With r2SCAN+D3(BJ), we obtain for triclinic ordered Hf0.5Zr0.5S2 (P-1) (C2/m order with 33% unlike pairs) a unit-cell edge length a of 3.647 Å, a b lattice parameter of 6.892 Å, a c lattice constant of 11.28 Å, a mass density of 4.908 g cm⁻³ and an average nearest-neighbor distance of 2.542 Å.

With DFT (PBE), we obtain for orthorhombic NiPtFeMn (Pmmm) a unit-cell edge length a of 3.659 Å, a b lattice parameter of 3.776 Å, a c lattice constant of 3.794 Å, a mass density of 11.55 g cm⁻³ and an average nearest-neighbor distance of 2.629 Å.

Calculations on cubic Mn3S4 (Fd-3m) (+3.6% biaxial strain in the (111) plane) with DFT (PBE) yield a unit-cell edge length a of 10.15 Å, a mass density of 3.734 g cm⁻³, an average nearest-neighbor distance of 2.379 Å, a minimum first-shell distance around S of 2.332 Å and a largest S–ligand distance in the first coordination shell of 2.469 Å.

Calculations on orthorhombic ordered GaTe0.5S0.5 (Ima2) with DFT (PBE) yield a unit-cell edge length a of 6.343 Å, a b lattice parameter of 7.594 Å, a c lattice constant of 8.784 Å, a mass density of 4.696 g cm⁻³ and an average nearest-neighbor distance of 2.615 Å.

With DFT (LDA), we obtain for tetragonal TaBiBa2O6 (P4/mmm) a unit-cell edge length a of 4.242 Å, a c lattice constant of 8.526 Å, a mass density of 8.232 g cm⁻³, an average nearest-neighbor distance of 2.235 Å, a minimum first-shell distance around O of 1.917 Å and a largest O–ligand distance in the first coordination shell of 2.121 Å.

Calculations on tetragonal Pb4MgSSe4 (I4mm) with DFT (PBE) yield a unit-cell edge length a of 4.312 Å, a c lattice constant of 30.18 Å, a mass density of 7.107 g cm⁻³, an average nearest-neighbor distance of 2.856 Å, a minimum first-shell distance around Pb of 2.879 Å and a largest Pb–ligand distance in the first coordination shell of 3.427 Å.

With DFT (PBEsol), we obtain for monoclinic Ru3Cr3P2 (Pm) a unit-cell edge length a of 4.840 Å, a b lattice parameter of 2.814 Å, a c lattice constant of 7.287 Å, a mass density of 8.719 g cm⁻³, an average nearest-neighbor distance of 2.329 Å and a lattice angle β of the conventional cell of 90.48 degrees.

With DFT (PBEsol), we obtain for monoclinic NiCoRu (P21/m) a unit-cell edge length a of 4.346 Å, a b lattice parameter of 2.556 Å, a c lattice constant of 6.172 Å, a mass density of 10.60 g cm⁻³, an average nearest-neighbor distance of 2.482 Å and a lattice angle β of the conventional cell of 90.24 degrees.

With DFT (PBE), we obtain for rhombohedral Co3Fe4 (R3) (at 10 GPa) a unit-cell edge length a of 6.583 Å, a c lattice constant of 6.088 Å, a mass density of 8.725 g cm⁻³ and an average nearest-neighbor distance of 2.458 Å.

With DFT (PBEsol), we obtain for tetragonal TaYO4 (P-4m2) (at 6 GPa) a unit-cell edge length a of 3.521 Å, a c lattice constant of 5.260 Å, a mass density of 8.503 g cm⁻³, an average nearest-neighbor distance of 2.087 Å, a minimum first-shell distance around O of 2.014 Å and a largest O–ligand distance in the first coordination shell of 2.521 Å. As measured, TaYO4 (phase not stated) at ambient pressure has a density of 7.5 g/cm³ (Nb-activated phosphor).

Calculations on monoclinic Sc2YN3 (C2/m) with DFT (PBE) yield a unit-cell edge length a of 5.699 Å, a b lattice parameter of 9.875 Å, a c lattice constant of 5.693 Å, a mass density of 4.856 g cm⁻³, an average nearest-neighbor distance of 2.287 Å and a lattice angle β of the conventional cell of 109.5 degrees.

With DFT (PBEsol), we obtain for rhombohedral ordered Mg0.75Zn0.25O (R-3m) (-0.75% biaxial strain in the (10-10) plane) a unit-cell edge length a of 2.995 Å, a c lattice constant of 29.02 Å, a mass density of 4.494 g cm⁻³, an average nearest-neighbor distance of 2.095 Å, a minimum first-shell distance around Zn of 2.121 Å and a largest Zn–ligand distance in the first coordination shell of 2.141 Å.

With DFT (PBE), we obtain for TaVO5 (P21/m) a unit-cell edge length a of 3.969 Å, a b lattice parameter of 3.746 Å, a c lattice constant of 12.49 Å, a mass density of 5.576 g cm⁻³, an average nearest-neighbor distance of 1.802 Å and a lattice angle β of the conventional cell of 90.12 degrees.

With DFT (LDA), we obtain for trigonal Ga4N3As (P3m1) (-1.5% uniaxial strain along [1-100]) a unit-cell edge length a of 3.271 Å, a c lattice constant of 11.35 Å, a mass density of 6.194 g cm⁻³, an average nearest-neighbor distance of 1.992 Å, a minimum first-shell distance around As of 2.310 Å and a largest As–ligand distance in the first coordination shell of 2.464 Å.

With DFT (PBE), we obtain for cubic Na (Im-3m) a unit-cell edge length a of 4.183 Å, a mass density of 1.043 g cm⁻³ and an average nearest-neighbor distance of 3.622 Å. Measurements on Na (Im-3m) find a = 4.3 Å (298 K) and a density of 1 g/cm³ (coarsely rounded value).

With DFT (PBEsol), we obtain for monoclinic ordered In0.5Ga0.5AlO3 (Cm) (-2% uniaxial strain along [100]) a unit-cell edge length a of 12.10 Å, a b lattice parameter of 3.088 Å, a c lattice constant of 5.899 Å, a mass density of 5.176 g cm⁻³, an average nearest-neighbor distance of 1.850 Å and a minimum first-shell distance around In of 2.105 Å.

With DFT (PBEsol), we obtain for CuPt-ordered GaAlAs2 (R3m) (+0.75% uniaxial strain along [0001]) a unit-cell edge length a of 4.017 Å, a c lattice constant of 19.84 Å, a mass density of 4.430 g cm⁻³, an average nearest-neighbor distance of 2.464 Å, a minimum first-shell distance around As of 2.461 Å and a largest As–ligand distance in the first coordination shell of 2.476 Å.

With DFT (PBEsol), we obtain for trigonal Si3CGe2 (P3m1) (-1.5% biaxial strain in the (0001) plane) a unit-cell edge length a of 3.588 Å, a c lattice constant of 9.176 Å, a mass density of 3.921 g cm⁻³, an average nearest-neighbor distance of 2.140 Å, a minimum first-shell distance around Ge of 2.296 Å and a largest Ge–ligand distance in the first coordination shell of 2.386 Å.

Calculations on monoclinic ZnCo2O3 (C2/m) (spins ferromagnetic) with DFT (PBE) yield a unit-cell edge length a of 12.86 Å, a b lattice parameter of 3.036 Å, a c lattice constant of 3.072 Å, a mass density of 6.517 g cm⁻³, an average nearest-neighbor distance of 2.056 Å and a lattice angle β of the conventional cell of 100.6 degrees.

With DFT (PBEsol), we obtain for trigonal Al6N5P (P3m1) (+2% biaxial strain in the (0001) plane) a unit-cell edge length a of 3.268 Å, a c lattice constant of 15.63 Å, a mass density of 3.020 g cm⁻³, an average nearest-neighbor distance of 1.936 Å, a minimum first-shell distance around Al of 1.904 Å and a largest Al–ligand distance in the first coordination shell of 1.956 Å.

Calculations on monoclinic TaLiO3 (C2/c) with DFT (PBE) yield a unit-cell edge length a of 5.611 Å, a b lattice parameter of 8.872 Å, a c lattice constant of 9.983 Å, a mass density of 6.318 g cm⁻³, an average nearest-neighbor distance of 1.974 Å and a lattice angle β of the conventional cell of 93.55 degrees. When TaLiO3 (trigonal, R3c) is measured, the density is 7.454 g/cm³ (298 K, X-ray density).

With PBE+U, we obtain for rhombohedral CrBa2TeO6 (R-3m) a unit-cell edge length a of 5.928 Å and a c lattice constant of 29.80 Å.

With DFT (PBEsol), we obtain for monoclinic V2O4Se (C2/m) (at 6 GPa) a unit-cell edge length a of 8.226 Å, a b lattice parameter of 6.797 Å, a c lattice constant of 5.320 Å, a mass density of 3.459 g cm⁻³, an average nearest-neighbor distance of 1.839 Å and a mean distance between the vanadium site and the 4 closest atoms of 1.756 Å.

Calculations on tetragonal Hf2BiLiO6 (I-42m) (at 16 GPa) with DFT (PBEsol) yield a unit-cell edge length a of 5.413 Å, a c lattice constant of 7.994 Å, a mass density of 9.484 g cm⁻³, an average nearest-neighbor distance of 2.081 Å, a minimum first-shell distance around Bi of 2.379 Å and a largest Bi–ligand distance in the first coordination shell of 2.379 Å.